Compound; Space group; Method; Formation energy [eV/atom]
NaTlAg2Cl6; R3; r2SCAN+rVV10; -1.07
Tm2In; P63/mmc; r²SCAN; -0.47
VPd2Au2; I4/mmm; r²SCAN; -0.18
YCuAs2; I4/mmm; r²SCAN; -0.92